Compound  System  Method  Remark  0 K thermochemical threshold energy [eV]
gas-phase electron-impact ion-pair formation InCl$_2$(NC$_4$H$_8$) + e⁻ → InCl(NC$_4$H$_8$)⁺ (weakly bound complex) + Cl⁻ + e⁻  ligand: pyrrolidino  r²SCAN-D4//ωB97X-D3(BJ)  not checked against measurements  5.08